First-principles data

Co3PtSi4 (space group R3, rhombohedral), +1.2% [0001]/[1-100] shear strain | PBEsol | average nearest-neighbor distance 2.346 Å | minimum first-shell distance around Pt 2.412 Å | d_max from Pt to its first coordination shell 2.792 Å
Mo3TiN4 (space group R-3m, rhombohedral), at the lattice parameters of Zr3TiN4 | PBEsol | average nearest-neighbor distance 2.208 Å | ⟨d_NN⟩ (Mo site, 6-fold coordination) 2.249 Å
Zr2VN (space group P63/mmc, hexagonal), at the lattice parameters of Zr2AlN | PBEsol | average nearest-neighbor distance 2.443 Å | ⟨d_NN⟩ (V site, 12-fold coordination) 3.075 Å
Sr2CuO2I2, 2D sheet, biaxial strain ε_∥ = -1% | PBE | average nearest-neighbor distance 2.571 Å | thickness t measured between outermost atomic centres 6.955 Å | minimum first-shell distance around I 3.360 Å | d_max from I to its first coordination shell 3.478 Å
Fe3Cu4In (space group Pmmm, orthorhombic), at the lattice parameters of Fe3Rh4In | PBEsol | average nearest-neighbor distance 2.534 Å | mean first-shell distance ⟨R⟩ for the Cu site 2.758 Å
FeCo5 (space group P2/m, monoclinic), +3.6% [010]/[001] shear strain | PBEsol | average nearest-neighbor distance 2.418 Å | minimum first-shell distance around Fe 2.441 Å | d_max from Fe to its first coordination shell 2.521 Å
Sn3GeSi2N8 (space group Pm, monoclinic), +1.5% biaxial strain in (010), no Poisson relaxation | PBEsol | average nearest-neighbor distance 1.854 Å | minimum first-shell distance around N 1.750 Å | d_max from N to its first coordination shell 2.052 Å
MgCd2ZnO4 (space group Pm, monoclinic), +5.4% [100]/[010] shear strain | r2SCAN | average nearest-neighbor distance 2.026 Å | minimum first-shell distance around Mg 1.955 Å | d_max from Mg to its first coordination shell 1.993 Å
wurtzite AlSb, +2.4% biaxial strain in (11-20), no Poisson relaxation | PBE | average nearest-neighbor distance 2.729 Å | minimum first-shell distance around Al 2.729 Å | d_max from Al to its first coordination shell 2.762 Å
LuYAl2O6 (space group P-3m1, trigonal), at the lattice parameters of LaYAl2O6 | PBE | average nearest-neighbor distance 1.982 Å | ⟨d_NN⟩ (Lu site, 6-fold coordination) 2.302 Å
Co2RhNiP2 (space group P-62m, hexagonal), [0001] axis strained by +2%, remaining dimensions unchanged | PBE | average nearest-neighbor distance 2.278 Å | minimum first-shell distance around Rh 2.226 Å | d_max from Rh to its first coordination shell 2.404 Å
Ru4GeSn (space group P-6m2, hexagonal), at the lattice parameters of Pt4GeSn | PBEsol | average nearest-neighbor distance 2.581 Å | mean first-shell distance ⟨R⟩ for the Ru site 2.865 Å
LiAg2 (space group Fd-3m), +2% biaxial strain in the (001) plane, other dimensions held | PBE | average nearest-neighbor distance 2.941 Å | minimum first-shell distance around Li 3.248 Å | d_max from Li to its first coordination shell 3.425 Å
ZnHgSeTe (space group R3m, rhombohedral), at the lattice parameters of CdHgSeTe | PBE | average nearest-neighbor distance 2.738 Å | ⟨d_NN⟩ (Zn site, 4-fold coordination) 2.731 Å
ScGaN2 (space group P3m1, trigonal), at the lattice parameters of AlGaN2 | PBE | average nearest-neighbor distance 1.904 Å | ⟨d_NN⟩ (Sc site, 4-fold coordination) 1.977 Å
MoSSe (space group P63mc, hexagonal), [1-100] axis strained by +1.6%, remaining dimensions unchanged | PBE+D3(BJ) | average nearest-neighbor distance 2.446 Å | minimum first-shell distance around Mo 2.406 Å | d_max from Mo to its first coordination shell 2.537 Å